Relaxed structures from a DFT study of a free-standing (110) film of 6 cation layers cut from tetragonal (P42/nmc) ZrO2; indexed on a 3.6 × 3.6 × 5.2 Å cell, with 1 NH3 taken up on each face per 26 Å² cell

They can include metastable forms, forms that only their symmetry keeps from distorting, and reference structures, such as a clean host or a free molecule. Many lattices were held, and may come from another functional. Learned potentials proposed many of the starting structures, and made any amorphous part.

A film (6 H, 2 N, 24 O and 12 Zr atoms), relaxed in r2SCAN+rVV10:
44
Lattice="5.0837 0 0 0 5.2038 0 0 0 30.9" pbc="T T F"
H 1.031 4.103 6.983
H 4.004 1.076 7.256
H 2.039 2.876 7.438
N 1.43 3.62 7.783
O 3.416 1.529 7.878
O 0.741 0.898 8.083
Zr 2.209 0.09 9.13
Zr 5.042 2.439 9.1
O 3.493 3.643 9.948
O 3.718 1.096 10.448
O 1.013 4.076 10.434
O 1.211 1.513 10.451
Zr 2.547 2.689 11.568
Zr 5.031 0.089 11.686
O 3.701 4.184 12.742
O 1.205 1.069 12.951
O 3.743 1.608 12.952
O 1.242 3.682 12.97
Zr 2.502 0.001 14.183
Zr 0.013 2.585 14.18
O 1.278 1.561 15.441
O 3.789 3.665 15.357
O 3.801 1.05 15.459
O 1.291 4.149 15.543
Zr 5.067 0.026 16.72
Zr 2.577 2.609 16.716
O 1.338 1.004 17.947
O 3.874 1.541 17.949
O 3.839 4.131 17.929
O 1.379 3.632 18.158
Zr 0.05 2.522 19.213
Zr 2.535 5.127 19.331
O 3.871 1.1 20.449
O 1.364 1.516 20.452
O 4.07 3.74 20.466
O 1.591 4.174 20.954
Zr 0.041 0.174 21.799
Zr 2.874 2.522 21.771
O 4.343 1.715 22.817
O 1.666 1.087 23.023
N 3.652 4.197 23.116
H 3.043 4.942 23.46
H 1.074 1.541 23.639
H 4.051 3.715 23.917

A film (6 H, 2 N, 24 O and 12 Zr atoms), relaxed in r2SCAN+rVV10:
44
Lattice="5.0837 0 0 0 5.2038 0 0 0 31.1" pbc="T T F"
H 3.685 1.426 6.981
H 0.408 0.26 7.475
H 2.626 2.367 7.757
N 3.414 1.729 7.914
O 0.8 0.969 7.991
O 1.31 3.735 8.169
Zr 0.001 2.603 9.118
Zr 2.267 0.061 9.252
O 3.622 3.783 10.051
O 1.26 1.552 10.408
O 3.745 1.183 10.535
O 1.161 4.151 10.687
Zr 2.562 2.703 11.672
Zr 5.011 0.166 11.752
O 3.771 4.197 12.836
O 1.265 1.09 12.994
O 3.795 1.638 13.037
O 1.34 3.638 13.14
Zr 0.051 2.591 14.309
Zr 2.523 5.196 14.254
O 3.835 1.018 15.507
O 3.822 3.668 15.499
O 1.279 1.538 15.601
O 1.294 4.188 15.594
Zr 5.065 0.01 16.846
Zr 2.594 2.615 16.79
O 3.884 1.569 17.959
O 1.254 3.568 18.063
O 3.808 4.117 18.106
O 1.231 1.009 18.263
Zr 2.47 5.04 19.347
Zr 0.021 2.503 19.427
O 3.703 1.055 20.413
O 1.204 4.023 20.565
O 3.804 3.654 20.691
O 1.081 1.423 21.048
Zr 4.81 5.145 21.847
Zr 2.544 2.603 21.982
O 3.855 1.472 22.931
O 3.34 4.239 23.106
N 0.872 3.476 23.186
H 0.084 2.838 23.341
H 2.948 4.948 23.622
H 1.142 3.778 24.119

A film (6 H, 2 N, 24 O and 12 Zr atoms), relaxed in r2SCAN+rVV10:
44
Lattice="5.0837 0 0 0 5.2038 0 0 0 31.8" pbc="T T F"
H 3.561 2.509 6.991
H 4.616 3.661 7.448
N 3.901 3.032 7.79
H 2.572 1.134 8.318
O 1.376 2.359 8.267
O 3.293 0.496 8.559
Zr 2.355 3.841 9.152
Zr 4.918 1.688 9.389
O 0.792 5.086 9.655
O 3.763 3.216 10.499
O 1.249 2.782 10.812
O 4.105 0.828 11.276
Zr 0.165 4.389 11.694
Zr 2.75 2.082 12.146
O 1.593 0.394 12.468
O 3.841 3.681 13.116
O 1.256 3.223 13.414
O 3.507 1.272 13.969
Zr 2.33 4.805 14.358
Zr 4.878 2.542 14.788
O 0.959 0.868 15.161
O 3.788 4.131 15.756
O 1.289 3.679 16.044
O 4.119 1.738 16.639
Zr 0.199 0.065 17.012
Zr 2.747 3.006 17.442
O 1.57 1.335 17.831
O 3.821 4.587 18.386
O 1.237 4.13 18.684
O 3.485 2.213 19.332
Zr 2.328 0.525 19.654
Zr 4.912 3.422 20.106
O 0.972 1.779 20.524
O 3.829 5.03 20.988
O 1.315 4.596 21.302
O 4.286 2.726 22.145
Zr 0.16 0.92 22.411
Zr 2.723 3.97 22.649
O 1.785 2.111 23.24
O 3.702 0.249 23.533
H 2.505 1.474 23.482
N 1.177 4.78 24.01
H 0.461 4.151 24.352
H 1.517 0.1 24.809
